First-principles data

At the r2SCAN level, cubic MgNbF6 shows a magnetic moment per atom of 0.00 μB/atom.
According to r2SCAN, orthorhombic perovskite CaCoO3 has a magnetic moment per atom of 0.00 μB/atom.
According to r2SCAN, Cs3MnF7 (space group P4/mbm) (remark: the magnetic order is undecided) has a magnetic moment per atom of 0.27 μB/atom.
According to PBE, Ba2FeOsO6 (space group Fm-3m, No. 225) has a magnetic moment per atom of 0.00 μB/atom.
According to r2SCAN, ScWB4 (space group P6/mmm, No. 191) has a magnetic moment per atom of 0.00 μB/atom.
According to r2SCAN, ScCrO3 (space group Pnma, No. 62) has a magnetic moment per atom of 0.00 μB/atom.
At the r²SCAN+U level, NaMn4O8 (space group P1) (remark: the magnetic order is undecided) shows a magnetic moment per atom of 0.00 μB/atom.
According to r2SCAN, Sc3CoAl3Si2 (space group P-62m) has a magnetic moment per atom of 0.00 μB/atom.
At the r2SCAN level, La3Si2 (space group P4/mbm, No. 127) shows a magnetic moment per atom of 0.15 μB/atom.
At the r²SCAN+rVV10 level, La4C2IBr4 (space group Immm, No. 71) shows a magnetic moment per atom of 0.00 μB/atom.
At the PBE level, La2IrSi3 (space group Fmmm) shows a magnetic moment per atom of 0.00 μB/atom.
According to r²SCAN+D3, AgTe3I (space group Pmna, No. 53) has a magnetic moment per atom of 0.00 μB/atom.
At the r2SCAN level, Nb6Co7As7 (space group R3, No. 146) shows a magnetic moment per atom of 0.00 μB/atom.
At the PBE level, MnZr(BO3)2 (space group R-3, No. 148) shows a magnetic moment per atom of 0.00 μB/atom.
At the r²SCANh level, RaAlGeH (space group Pmn21) shows a magnetic moment per atom of 0.00 μB/atom.
At the r2SCAN level, Mn3FeGeAs (space group Pmm2, No. 25) shows a magnetic moment per atom of 0.94 μB/atom.
At the r²SCAN+U level, NaFe4VO8 (space group C2/m, No. 12) shows a magnetic moment per atom of 0.14 μB/atom.
At the r2SCAN level, Ce3Ga2B12 (space group I41/amd, No. 141) (remark: the magnetic order is undecided) shows a magnetic moment per atom of 0.12 μB/atom.
At the r2SCAN level, TiFeSi (space group Pnma, No. 62) shows a magnetic moment per atom of 0.00 μB/atom.
According to PBE, Hf4OsCu3 (space group Im-3m, No. 229) has a magnetic moment per atom of 0.00 μB/atom.
At the r2SCAN level, GdNiGe2 (space group Cmcm, No. 63) shows a magnetic moment per atom of 0.00 μB/atom.
At the r2SCAN level, MnCuGe (space group Cmcm, No. 63) shows a magnetic moment per atom of 0.00 μB/atom.
According to r²SCAN+U+rVV10, MnClF (space group Pmn21, No. 31) has a magnetic moment per atom of 0.00 μB/atom.
According to PBE, Na2MgGe (space group Cmcm, No. 63) has a magnetic moment per atom of 0.00 μB/atom.
According to r²SCAN+U, K4Co3F12 (space group C2/m) (remark: the magnetic order is undecided) has a magnetic moment per atom of 0.26 μB/atom.
At the r²SCAN+U level, MnO2 (space group Pnnm) shows a magnetic moment per atom of 0.00 μB/atom.
According to r²SCAN+rVV10, RbBaInThTe5 (space group Cmc21, No. 36) has a magnetic moment per atom of 0.00 μB/atom.
According to r2SCAN, Th4Ni3Pt (space group Pmc21, No. 26) has a magnetic moment per atom of 0.00 μB/atom.
At the r2SCAN level, Na2Cd(CO3)2 (space group R-3, No. 148) shows a magnetic moment per atom of 0.00 μB/atom.
According to HSEsol, Cd3PCl3 (space group P-3m1, No. 164) has a magnetic moment per atom of 0.00 μB/atom.
At the r²SCAN+rVV10 level, Ba5In2Sb (space group I4/mcm, No. 140) (remark: the magnetic order is undecided) shows a magnetic moment per atom of 0.14 μB/atom.
According to r2SCAN, BN (space group Fmm2, No. 42) has a magnetic moment per atom of 0.00 μB/atom.